Computed values

Q: What does DD-PBE0 on HSE06 geometries give for a vacancy on the oxygen sublattice in monoclinic ZrO$_{2}$ (P2$_{1}$/c) (charge +1, spin 1/2, on the O site with 3 Zr at a mean 2.09 Å, about C1 symmetry, nucleus: Zr with 6 O at 2.05 to 2.17 Å, 4.15 Å from the atom with the most spin) (remark: hardly checked against measurements for such a metal; much of the isotropic part may be the PAW potential's error; the isotropic part is numerically unsure by about 3 MHz; the orbital term is left out, and may be large; the isotropic part lacks core polarization)?
A: The a$_{iso}$(⁹¹Zr) is -51.7 MHz.

Task: estimate the ωB97M-V//ωB97X-D3(BJ) result for the gas-phase dissociation HfCp2(OMe)⁺ → HfCp(OMe) + Cp⁺ (remark: not checked against measurements; spin-contaminated).
Answer: energy of dissociation at 0 K 7.25 eV

Task: estimate the r2SCAN result for an O atom (bonded to 3 In; 3.18 Å from the defect) at an O vacancy (charge +2; the missing O was bonded to 3 In and 1 Zn; nearest metals Zn at 2.1 Å, In at 2.4 Å, In at 2.7 Å, In at 2.8 Å and Ga at 3.2 Å) in amorphous In-Ga-Zn-O (In:Ga:Zn = 4:1:1) (remark: not checked against measurements; a learned potential made the glass; includes a lasting rearrangement of the glass; without the cell's charged background, about 0.2 eV higher per unit of positive charge; with the core hole its sign may differ).
Answer: initial-state O 1s binding energy relative to the average for oxygen in the defect-free film -0.26 eV and O 1s binding energy shift in the initial-state approximation, relative to the same atom without the defect -0.05 eV

Task: estimate the HSE06 (relaxed in HSE06) result for the nitrogen-on-oxygen substitutional defect in InGaZnO$_{4}$ (amorphous) (at an O site originally bonded to Ga at 1.85 Å, Zn at 2.05 Å, In at 2.16 Å, In at 2.55 Å, Fermi level at the conduction band minimum, against ½N2 and ½O2) (remark: a learned potential made the glass; not checked against measurements, and a related check on crystals missed; one site in one model).
Answer: defect formation energy, q = +1 5.55 eV, defect formation energy, q = 0 4.66 eV and defect formation energy, q = -1 3.80 eV

Q: What does LAK give for Li$_{3}$Zn$_{2}$Sn$_{4}$ (P6$_{3}$/mmc) (r2SCAN structure)?
A: The Sharvin conductance per unit area through the (0001) plane is 0.174 ×10¹⁵ S/m², the Sharvin conductance per unit area through the (10$\bar{1}$0) plane is 0.263 ×10¹⁵ S/m², the Sharvin conductance per unit area through the (11$\bar{2}$0) plane is 0.258 ×10¹⁵ S/m² and the Sharvin conductance per unit area through the (10$\bar{1}$1) plane is 0.261 ×10¹⁵ S/m².

Task: estimate the ωB97M-V//ωB97X-D3(BJ) result for gaseous SiCl3(Me-amd) (name: trichloro(N,N'-dimethylacetamidinato)silane).
Answer: C 2p weight in the excess-electron MO of the relaxed anion 46 %, N 2p weight in the excess-electron MO of the relaxed anion 25 %, H 1s weight in the excess-electron MO of the relaxed anion 9 %, C 2s weight in the excess-electron MO of the relaxed anion 5 %, Si 3p weight in the excess-electron MO of the relaxed anion 5 % and excess-electron orbital weight outside the occupied free-atom shells (relaxed anion) 6 %

Task: estimate the r²SCAN ΔSCF on r²SCAN+rVV10 geometries result for a C atom (bonded to 3 H and Si; one of 3 alike) of intact adsorbed SiMe3(OMe) on amorphous Al$_{2}$O$_{3}$ with a surface OH density of 7.2 nm⁻² (coverage 0.90 per nm²) (remark: its lab check passed, but had no case like this; one small patch, and a learned potential made the glass; the surface is metastable, as it has a lower form).
Answer: C 1s core-level binding energy (CLBE, from the surface's pre-adsorption vacuum level, aligned to one measured peak) 289.86 eV

Task: estimate the HSE06 (relaxed in HSE06) result for a peroxide defect formed by hole self-trapping (charge state +2) in amorphous In-Ga-Zn-O (In:Ga:Zn = 3:2:1) (on atoms within a few Å of an O site at the top of the valence band, originally bonded to Zn at 1.89 Å, Zn at 1.95 Å, In at 2.00 Å, Fermi level at the conduction band minimum, against the perfect film) (remark: a learned potential made the glass; not checked against measurements, and a related check on crystals missed; one site in one model).
Answer: defect formation energy, q = +2 3.38 eV

Q: What does r²SCAN+rVV10 give for a free-standing (112) film of 8 cation layers cut from tetragonal (P42/nmc) Hf0.5Zr0.5O2 (indexed on a 3.6 × 3.6 × 5.2 Å cell, Hf and Zr in alternate planes, with 1 × (O added as a peroxide) on each face per 37 Å² cell) (remark: not checked against measurements; rough, as the bare film leaves this phase)?
A: The ΔE per O added as peroxide (from bare film + O$_{2}$, ΔE < 0 favourable) is -0.167 eV.

Q: What does HISS give for a gold atom occupying a hafnium lattice site in m-HfO$_{2}$ (net spin 0 μB at charge -3 and 1 μB at charge -4) (remark: it has rearranged away from the named sites; one charge is never the lowest (negative U); the host also self-traps holes; such values missed their lab check)?
A: The vertical emission energy for radiative capture of a hole by the defect in charge state -4 is 4.17 eV.

Q: What does r²SCAN+rVV10 give for the band of the torsion of NH2 bonded to N (mixed with the skeletal bend at Mo bonded to four F and two N; one mode per cell) at the reacting site after the step N-MoF5* + N2H4 → N-MoF4(NHNH2)* + HF (earlier: MoF6 binds at N-H and loses F as HF; one surface proton had also moved) on β-Si3N4(0001) with 6.0 NH2 and 6.0 NH per nm² (1.5 nm² cell) (remark: not checked against measurements; the product may have lower forms; less sure, as it couples to atoms that were held)?
A: The infrared intensity per cell for polarization perpendicular to the surface is 0.7 km/mol.

Task: estimate the transition-state theory on optB88-vdW//r²SCAN+rVV10 result for the reaction O-H* + MoO2Cl2 → O-MoO2Cl* + HCl at a full inhibitor layer of pyridine (bound by pyridine → pyridine*; 2.1 per nm²) on OH-terminated amorphous SiO$_{2}$ (4.1 OH nm⁻²) (1.45 nm² cell, gas at 10 Pa) (remark: not checked against measurements; one patch of a glass that a learned potential made; the slab has a lower form; with estimated vibrations).
Answer: E$_{a}$(from adsorbed state, 400 °C) in the Arrhenius rate law 0.93 eV, decadic logarithm of the rate coefficient in s⁻¹ for reaction out of the adsorbed state at 400 °C 6.2, base-10 logarithm of the reverse rate coefficient in s⁻¹ at 400 °C 12.4 and log10 of the reaction probability at 400 °C -3.4

Q: What does PBEsol (partly with r²SCAN force constants) + T-matrix and Boltzmann transport give for a ruthenium atom occupying an aluminum lattice site in wurtzite AlN (P6$_{3}$mc) (charge +1, no free-carrier scattering, 1e20 defects/cm³) (remark: the same calculation in r2SCAN missed its lab check on dopants that give free carriers; the defect's scattering is probably a little low; from a small supercell, whose images affect the defect strongly)?
A: The average phonon-defect scattering rate at 2 THz is 6.5 ns⁻¹, the average phonon-defect scattering rate at 3 THz is 110 ns⁻¹, the average phonon-defect scattering rate at 4 THz is 200 ns⁻¹, the average phonon-defect scattering rate at 6 THz is 87 ns⁻¹, the average phonon-defect scattering rate at 8 THz is 96 ns⁻¹ and the average phonon-defect scattering rate at 12 THz is 94 ns⁻¹.

Q: What does a collision-limit estimate on PBE0-D3(BJ) give for the gas-phase reaction Zr(CF3)(NMe2)3 → Zr(NMe2)3 + CF3 (remark: not checked against measurements)?
A: The upper limit of log10 k∞ (k∞ in s⁻¹) at 200 °C is -15.8, the upper limit of log10 k∞ (k∞ in s⁻¹) at 300 °C is -9.7 and the upper limit of log10 k∞ (k∞ in s⁻¹) at 400 °C is -5.4.

Q: What does rev-vdW-DF2 give for Ir(111) with adsorbed HCO?
A: The net QTAIM charge on the adsorbate is -0.25 e, the adsorption-induced work function shift Δφ for a surface area of 1.03 nm² per adsorbate is -0.30 eV and the highest harmonic vibrational frequency of the adsorbate is 2911 1/cm.

Q: What does HSE06 ΔSCF on r²SCAN geometries give for a Ga atom (neighbours O at 1.89, 1.91 and 2.02 Å; H at 1.79 Å; nearest metal In at 2.79 Å; 1.54 Å from the defect) at an O vacancy holding one H (charge -1; as H on metal; the missing O was bonded to 2 In and 1 Ga; nearest metals Ga at 1.5 Å, In at 2.0 Å, In at 2.4 Å, Ga at 3.0 Å and Ga at 3.4 Å) in a-InGaO (In:Ga = 1:2) (remark: not checked against measurements; a learned potential made the glass; metals trap two of the electrons, and in HSE06 such forms are almost never as stable as charge +1; without the cell's charged background, about 0.2 eV higher per unit of positive charge)?
A: The Ga 2p core-level shift (CLS) from the mean Ga binding energy in the pristine film is -0.45 eV.